r²SCAN+rVV10 run on Sc-substituted AlN in the rocksalt structure (Sc cation-site fraction 27.1%), cell and ions relaxed to zero stress, single Al35Sc13N48 SQS cell finished: mean q_B(Al) = 2.53 e, mean q_B(Sc) = 1.89 e, mean q_B(N) = -2.36 e
r²SCAN+rVV10 run on polar Pca2₁ phase of Hf0.5Zr0.5O2 with 6.25 cat.% Al and compensating vacancies on 1.56% of O sites, +2% biaxial strain relative to the polar phase's (111) plane, lowest-energy orientation for this phase, one Hf15Zr15Al2O63 SQS cell finished: mean q_B(Al) = 2.59 e, mean q_B(Hf) = 2.73 e, mean q_B(Zr) = 2.69 e, mean q_B(O) = -1.37 e
r²SCAN+rVV10 run on Zn/Ti co-substituted wurtzite AlN with cation-site fractions of 16.7% Zn and 16.7% Ti, (0001) film, 0% biaxial strain, one Al32Zn8Ti8N48 SQS finished: mean q_B(Al) = 2.50 e, mean q_B(Zn) = 1.11 e, mean q_B(Ti) = 2.04 e, mean q_B(N) = -2.19 e
r²SCAN+rVV10 run on Be/Si co-substituted wurtzite AlN with cation-site fractions of 4.17% Be and 4.17% Si, cell and ions relaxed to zero stress, single Al44Be2Si2N48 SQS cell finished: mean q_B(Al) = 2.50 e, mean q_B(Be) = 1.73 e, mean q_B(Si) = 3.15 e, mean q_B(N) = -2.50 e